Computed values

We ran HSE06 on r²SCAN geometries on an O atom (bonded to 2 Ga and 1 Zn at 1.82 to 2.00 Å) in reduced-density amorphous InGaZnO$_{4}$ (ρ = 5.24 g cm⁻³) (defect-free, melt-quenched sample 6) (remark: such values missed their lab check; a learned potential made the glass; the sign means little, as η is near 1) and found that its nuclear quadrupole coupling constant C_Q of ¹⁷O is 4.54 MHz.